Computed values

r2SCAN with HSE06 band edges gives a Gd dopant on an Ag site ($\mathrm{Gd_{Ag}}$) in Ag$_{6}$W$_{3}$O$_{20}$Te$_{4}$ [C2/c] (site 8f at 0.11 0.15 0.7) a number of unpaired electrons outside 4f shells in charge state +2 of 0.00 and a number of unpaired electrons outside 4f shells in charge state +1 of 1.
r2SCAN with HSE06 band edges predicts that a Tm dopant on a Nb site ($\mathrm{Tm_{Nb}}$) in MoNb$_{2}$O$_{8}$ [P1] (site 1a at 0.37 0.13 0.26) has a number of unpaired electrons outside 4f shells in charge state +2 of 0.00, a number of unpaired electrons outside 4f shells in charge state +1 of 1, a number of unpaired electrons outside 4f shells in charge state 0 of 0.00 and a number of unpaired electrons outside 4f shells in charge state -2 of 0.00.